Calculated properties

formula; symmetry; method; R at λ = 450 nm [%]; R at λ = 550 nm [%]; R at λ = 633 nm [%]; R at λ = 650 nm [%]
Y6PdP2Se3; C2/m; r2SCAN; 26; 21; 24; 26
InZnZr₆; P4/mmm; r2SCAN; 51; 57; 60; 60